Simulation summary

Crystal & Symmetry & System & Theory & Result \\
\hline
ordered CdS$_{0.5}$Se$_{0.5}$ & #156 & (11-20) surface, t$_{film}$ = 4.2 Å & LDA & surface formation energy 0.40 J m⁻² \\
rock-salt TiN & Fm-3m & (001) surface, 17.0 Å film & MEAM (force field) & surface formation energy 1.30 J m⁻² \\
CoNiSi$_{4}$ & #123 & (101) surface, t$_{film}$ = 12.3 Å & GGA-PBEsol & mean nearest-neighbour distance 2.284 Å; film thickness t from the outermost nuclear positions 10.60 Å; separation of the closest pair of atoms 2.251 Å \\
ZrNi$_{4}$As$_{2}$ & #136 & (001) surface, t$_{film}$ = 9.3 Å & GGA-PBEsol & surface formation energy 1.89 J m⁻² \\